First-principles data

| formula | case | functional | remark | final kinetic energy of the scattered F atom [eV] | kinetic energy of reflected fluorine normalised to its impact energy (E/E_0) [%] |
|---|---|---|---|---|---|
| clean Cu(111) surface | one impact of a neutral 25 eV F atom, incidence along the surface normal, lateral distance 0.71 Å to one Cu at the top and 1.90 Å to another Cu at the top, slab temperature 0 K | PBEsol molecular dynamics | not checked against measurements; one trajectory, not a mean | 6.31 | 25.2 |